Computed values

- C5Si4Sn (#156), +1.5% uniaxial strain parallel to [11-20]: GGA-PBEsol m_e* 0.42 mₑ
- Al5InN6 (#157), -1.5% equibiaxial strain in (0001): PET-OMAD-S (machine-learned potential) wavenumber of the lowest-lying optical phonon at the Brillouin zone centre (negative if imaginary) 159.3 cm⁻¹